## thermal ALD of Rh on Rh(100) from Rh(acac)(cod), then H2, doses: 10 Pa for 2 s then 100 Pa for 10 s, with 5 s purges, acac: acetylacetonate, cod: 1,5-cyclooctadiene
a mean-field microkinetic model on rev-vdW-DF2 (worse than guessing on published processes) results
remark: this model missed its lab check; the model has no sink for the precursor's carbon, so any that stays limits growth; no growth of Rh, with solid C favoured; that may be false, as this functional puts deposition too far uphill
net Rh gain per ALD cycle at a substrate temperature of 200 °C: 0.00 atoms/nm²